Q: What does HSE06+D3(BJ)//r2SCAN+rVV10 give for Bi_6 on clean Si(100)-p(2×2) with buckled dimers (unreacted with the surface) (remark: the same calculation in r2SCAN+rVV10 missed its lab check)?
A: The energy of the heaped or upright form less the flat-lying form is 0.65 eV.

Q: What does LAK on r2SCAN geometries give for an O atom (bonded to 1 Ga and 2 Zn; 3.07 Å from the defect) at an O vacancy (charge 0; the missing O was bonded to 2 Ga and 1 Zn; nearest metals Ga at 1.5 Å, Ga at 1.5 Å, Zn at 2.0 Å, Ga at 2.9 Å and Zn at 3.5 Å) in amorphous In-Ga-Zn oxide (In:Ga:Zn = 1:3:2) (remark: such values missed their lab check; a learned potential made the glass)?
A: The quadrupole coupling C_Q of ¹⁷O is 4.20 MHz.

Q: What does r2SCAN give for an ordered alloy with bismuth at a site fraction x = 1/16 on the molybdenum sublattice of molybdenum (space group #229) (neutral Mo15Bi cell of symmetry Pm-3m, in tension along [100], other stresses relaxed) (remark: not checked against measurements; earlier instabilities weren't tested)?
A: The ideal tensile strength (first peak of the true stress) is 22.2 GPa, the engineering tensile strain at the peak stress is 13.5 % and the change in the ideal tensile strength from the pure host's is -29.6 %.

Q: What does r2SCAN+rVV10 give for the reaction Si-N + CH3OH → Si-OCH3 + H-N of one molecule with one Si-N bond in amorphous SiBCN with 8% H (modelled as Si28B24N54C8H10) (at one 1.84 Å bond picked for a low transition state and for a low product, with the attacked Si bonded to 4 N, and the leaving N to 3 Si at angles of 108° and 129° to the bond, at the transition state) (remark: the glass is a bond-switching model)?
A: The imaginary wavenumber with the rest of the glass held still is 118 cm-1, the distance from the attacked Si to the leaving N is 2.47 Å, the distance from the attacked Si to the molecule's O is 1.83 Å, the distance from the molecule's O to the transferred H is 1.00 Å and the distance from the leaving N to the transferred H is 1.71 Å.

Q: What does PBE0-D3(BJ)//ωB97X-D3(BJ) give for the gas-phase formation of Mo(OOH)I3 and HI from MoI4 and H2O2 by protonolysis (remark: the same calculation in ωB97M-V missed its lab check on transition metals' reaction enthalpies)?
A: The reaction enthalpy at 298 K is 18.3 kJ/mol.

Task: estimate the HSE06 ΔSCF on r2SCAN geometries result for a Zn atom (neighbours O at 1.96, 2.04, 2.04, 2.07 and 2.25 Å; nearest metal Ga at 3.03 Å; 3.2 Å from the defect) at an O vacancy (charge +2; the missing O was bonded to 1 In, 2 Ga and 1 Zn; nearest metals In at 2.4 Å, Ga at 2.5 Å, Zn at 2.7 Å, Ga at 2.8 Å and Zn at 3.2 Å) in amorphous multicomponent oxide with In, Ga and Zn cations in a mole ratio of 1:4:1 (remark: not checked against measurements; a learned potential made the glass; includes a lasting rearrangement of the glass; without the cell's charged background, about 0.2 eV higher per unit of positive charge).
Answer: core-level Zn 2p binding-energy shift (relative to its element's mean in the defect-free film) -0.21 eV

Task: estimate the r2SCAN+rVV10 result for a substrate-free (100) slab of 6 cation planes cut from body-centered tetragonal ZnO (space group P42/mnm) (indexed on a 5.5 × 5.5 × 3.3 Å cell, 2×1 cell, with 2 H2O taken up on each face per 36 Å² cell) (remark: not checked against measurements).
Answer: surface stress along the cell's 6.51 Å edge (positive if tensile) 0.94 N/m, surface stress perpendicular to the cell's 6.51 Å edge (positive if tensile) 2.65 N/m and magnitude of the shear surface stress along the cell's 6.51 Å edge 0.00 N/m

Task: estimate the r2SCAN+rVV10//rev-vdW-DF2 result for the reaction Ru(cymene)(tmm)* + O* → Ru(cyclo[C(C(CH3)2)CHCHC(CH3)CHCH])(tmm)* + OH* on Ru(0001) precovered with 7.5 O per nm² (1.59 nm² cell, cymene: p-cymene, tmm: trimethylenemethane) (remark: the same calculation in rev-vdW-DF2 missed its lab check on clean surfaces' barriers).
Answer: activation barrier from the separately adsorbed reactants 1.48 eV

Task: estimate the ωB97M-V//ωB97X-D3(BJ) result for gaseous Y(NH2)(OEt)2 (name: amidodiethoxoyttrium).
Answer: change in the cation's energy on relaxing from the neutral's geometry -0.75 eV and change in the anion's energy on relaxing from the neutral's geometry -0.18 eV

Q: What does harmonic transition-state theory on r2SCAN+rVV10//rev-vdW-DF2 give for the reaction C2H5* → CH3CH* + H* on Al-terminated D023-ZrAl3(110) (remark: the same calculation in rev-vdW-DF2 missed its lab check on barriers)?
A: The log10 of the forward rate constant in s⁻¹ (200 °C) is 0.6, the log10 of the forward rate constant in s⁻¹ (300 °C) is 2.7, the log10 of the forward rate constant in s⁻¹ (400 °C) is 4.1 and the log10 of the backward rate constant in s⁻¹ (300 °C, per site at unit coverages) is 1.3.

Q: What does r2SCAN on HSE06 geometries give for the P_Si–v_Si center in zircon-type hafnium silicate (charge 0, spin 1/2, about C1 symmetry, nucleus: Hf with 8 O at 1.94 to 2.39 Å, 4.29 Å from the atom with the most spin) (remark: the isotropic part lacks core polarization)?
A: The isotropic ¹⁷⁷Hf hyperfine coupling a is 7.43 MHz and the axial ¹⁷⁷Hf hyperfine coupling b (A∥ = a + 2b) is 0.75 MHz.

Task: estimate the PBEsol on HSE06 geometries result for the Fe_Ga–Zr_Ga center in beta-gallium oxide (space group #12) (charge +1, spin 5/2, on the Ga site with 6 O at a mean 2.00 Å and the Ga site with 6 O at a mean 2.00 Å, about C1 symmetry, nucleus: Zr with 6 O at 2.01 to 2.17 Å, part of the defect, 3.13 Å from the atom with the most spin) (remark: not checked against measurements).
Answer: quadrupole coupling eQVzz/h of ⁹¹Zr -29.8 MHz